Computed values

formula & symmetry & functional & result \\
\hline
PuCrO$_{6}$ & C2 & r2SCAN+rVV10 & in-plane effective electron mass m*$_{e}$,∥ 10 m₀; electron density-of-states effective mass 14 m₀; effective density of states for electrons at T = 300 K 1.4e+21 cm^-3; ΔE to next CB (same spin) 0.60 eV; exchange splitting between the conduction band minima of the two spin channels 0.36 eV; effective mass of holes 16 m₀ \\
C$_{5}$H$_{5}$AgO$_{4}$ & C2/c & r2SCAN+rVV10 & in-plane effective electron mass m*$_{e}$,∥ 1.9 m₀; electron density-of-states effective mass 3.2 m₀; effective density of states for electrons at T = 300 K 1.4e+20 cm^-3; spacing of the two lowest CBs 0.04 eV; effective mass of holes 2.9 m₀; effective mass of holes within the layers 2.0 m₀ \\
CoTeCl & C2/m & r2SCAN+rVV10 & in-plane effective electron mass m*$_{e}$,∥ 0.69 m₀; electron density-of-states effective mass 2.7 m₀; effective density of states for electrons at T = 300 K 1.1e+20 cm^-3; spacing of the two lowest CBs 0.23 eV; effective mass of holes 3.4 m₀; effective mass of holes within the layers 2.9 m₀ \\
NbNaOCl$_{4}$ & C2 & r2SCAN+rVV10 & in-plane effective electron mass m*$_{e}$,∥ 1.4 m₀; electron density-of-states effective mass 4.2 m₀; effective density of states for electrons at T = 300 K 2.2e+20 cm^-3; spacing of the two lowest CBs 0.38 eV; effective mass of holes 3.2 m₀; effective mass of holes within the layers 2.4 m₀ \\
Au$_{2}$PtF$_{6}$ & P2$_{1}$/c & r2SCAN+rVV10 & in-plane effective electron mass m*$_{e}$,∥ 1.6 m₀; electron density-of-states effective mass 3.4 m₀; effective density of states for electrons at T = 300 K 1.6e+20 cm^-3; spacing of the two lowest CBs 0.00 eV; effective mass of holes 2.2 m₀; effective mass of holes within the layers 1.5 m₀ \\
Pu2OSeBr2 & Pmc21 & r2SCAN+rVV10 & in-plane effective electron mass m*$_{e}$,∥ 12 m₀; electron density-of-states effective mass 11 m₀; effective density of states for electrons at T = 300 K 8.7e+20 cm^-3; ΔE to next CB (same spin) 0.00 eV; exchange splitting between the conduction band minima of the two spin channels 0.93 eV; effective mass of holes 13 m₀ \\
FeTlO2Br2 & #25 & r2SCAN+U+rVV10 & in-plane effective electron mass m*$_{e}$,∥ 0.53 m₀; electron density-of-states effective mass 0.46 m₀; effective density of states for electrons at T = 300 K 7.9e+18 cm^-3; ΔE to next CB (same spin) 0.41 eV; effective mass of holes 1.8 m₀; effective mass of holes within the layers 1.3 m₀ \\
MoF4 & P1 & r2SCAN+U+rVV10 & in-plane effective electron mass m*$_{e}$,∥ 7.2 m₀; electron density-of-states effective mass 15 m₀; effective density of states for electrons at T = 300 K 1.4e+21 cm^-3; ΔE to next CB (same spin) 0.47 eV; effective mass of holes 10 m₀; effective mass of holes within the layers 9.4 m₀ \\
CdF$_{2}$·H$_{2}$O & Cmc2$_{1}$ & r2SCAN+rVV10 & in-plane effective electron mass m*$_{e}$,∥ 0.41 m₀; electron density-of-states effective mass 0.42 m₀; effective density of states for electrons at T = 300 K 6.9e+18 cm^-3; spacing of the two lowest CBs 4.16 eV; effective mass of holes 4.4 m₀; effective mass of holes within the layers 3.7 m₀ \\
VAlTe$_{2}$O$_{8}$ & P2$_{1}$/c & r2SCAN+rVV10 & in-plane effective electron mass m*$_{e}$,∥ 4.7 m₀; electron density-of-states effective mass 5.0 m₀; effective density of states for electrons at T = 300 K 2.8e+20 cm^-3; spacing of the two lowest CBs 0.00 eV; effective mass of holes 7.8 m₀; effective mass of holes within the layers 9.2 m₀ \\
C6H6LiNO4 & P21/c, No. 14 & r2SCAN+rVV10 & in-plane effective electron mass m*$_{e}$,∥ 6.3 m₀; electron density-of-states effective mass 4.7 m₀; effective density of states for electrons at T = 300 K 2.5e+20 cm^-3; spacing of the two lowest CBs 0.00 eV; effective mass of holes 6.0 m₀; effective mass of holes within the layers 15 m₀ \\
MnICl & P2$_{1}$/m & r2SCAN+U+rVV10 & in-plane effective electron mass m*$_{e}$,∥ 1.2 m₀; electron density-of-states effective mass 4.7 m₀; effective density of states for electrons at T = 300 K 2.5e+20 cm^-3; ΔE to next CB (same spin) 0.18 eV; effective mass of holes 0.81 m₀; effective mass of holes within the layers 0.57 m₀ \\
MoZnF$_{6}$ & C2/m & r2SCAN+U+rVV10 & in-plane effective electron mass m*$_{e}$,∥ 28 m₀; electron density-of-states effective mass 32 m₀; effective density of states for electrons at T = 300 K 4.5e+21 cm^-3; ΔE to next CB (same spin) 1.14 eV; effective mass of holes 8.7 m₀; effective mass of holes within the layers 5.8 m₀ \\
TaFeTe$_{2}$ & Cm & r2SCAN+rVV10 & in-plane effective electron mass m*$_{e}$,∥ 1.1 m₀; electron density-of-states effective mass 2.8 m₀; effective density of states for electrons at T = 300 K 1.1e+20 cm^-3; ΔE to next CB (same spin) 0.53 eV; effective mass of holes 1.3 m₀; effective mass of holes within the layers 1.0 m₀ \\
C14H8AgN3O3 & P-1 & r2SCAN+rVV10 & in-plane effective electron mass m*$_{e}$,∥ 2.2 m₀; electron density-of-states effective mass 3.6 m₀; effective density of states for electrons at T = 300 K 1.7e+20 cm^-3; spacing of the two lowest CBs 0.19 eV; effective mass of holes 15 m₀; effective mass of holes within the layers 14 m₀ \\
MgBiO$_{2}$F & P2$_{1}$/m & r2SCAN & in-plane effective electron mass m*$_{e}$,∥ 0.92 m₀; electron density-of-states effective mass 1.9 m₀; effective density of states for electrons at T = 300 K 6.7e+19 cm^-3; spacing of the two lowest CBs 0.54 eV; effective mass of holes 4.6 m₀; effective mass of holes within the layers 4.1 m₀ \\